At the PBE level, Hf1 O9 Sr3 Ti2 (space group P4/mmm) (-1% biaxial strain in the (001) plane) shows a lattice constant a of 3.988 Å, a lattice constant c of 12.04 Å, a density of 5.904 g/cm³, a mean distance to the nearest neighbour of 2.135 Å, a shortest distance from O to its first shell of neighbours of 1.942 Å and a longest distance from O to its first shell of neighbours of 2.118 Å.

At the SevenNet-l3i5 (machine-learned potential) level, Pb2SbTaO6 (space group Fm-3m) shows a lowest optical phonon at the zone centre (negative if imaginary) of -180.9 cm⁻¹.